We ran optB88-vdW//rev-vdW-DF2 on the reaction CH3NH2* → CH3NH* + H* on Al/Cu-terminated θ-CuAl2(101) (remark: not checked against measurements) and found that its reaction energy E_rxn, non-interacting separate adsorbates is -0.31 eV.
We ran r2SCAN on r2SCAN+rVV10 geometries on a C atom (in CH3In; bonded to 3 H and In) of reacted InMe3 (split into CH3In (on Si) and 2 × CH3 (on Si)) on bare Si(111), with adatoms and rest atoms (2×2) (coverage 0.65 per nm²) (remark: the real surface's full reconstruction is left out; other products may be lower) and found that its atoms-in-molecules (AIM) charge on C in the ground state is -0.38 e, its Bader charge of C with the core hole (hole charge included) is -1.19 e and its increase in the adsorbate's Bader electron population with the core hole (an overestimate of the charge transfer) is 0.48.
When the complex formed by a sulfur dopant on a nitrogen site and interstitial hydrogen in wurtzite GaN (space group P6₃mc) (total spin moment of 0 μB in the +2 charge state and 1 μB in the +1 charge state) is calculated with r2SCAN meta-GGA (remark: one charge is never the lowest (negative U); the pair isn't bound at some charges; this method missed its lab check), the double donor level (2+/+) above Ev is 2.31 eV and the double donor level (2+/+) below Ec is 0.05 eV.
When an O atom (neighbours Zn at 2.01 Å (which has 4 O), In at 2.07 Å (4 O), In at 2.23 Å (6 O), In at 2.30 Å (6 O); 3.77 Å from the defect) at an O vacancy holding one H (charge -1; as H on metal; the missing O was bonded to 2 In and 1 Ga; nearest metals Ga at 1.6 Å, In at 1.6 Å, In at 2.8 Å, Ga at 3.2 Å and Zn at 3.5 Å) in a-InGaZnO (In:Ga:Zn = 2:1:2) is calculated with LAK on r2SCAN geometries (remark: such values missed their lab check; a learned potential made the glass; it may ionize in a larger cell; metals trap two of the electrons, and in HSE06 such forms are almost never as stable as charge +1), the ¹⁷O QCC (C_Q) is 1.97 MHz and the quadrupole asymmetry parameter η is 0.51.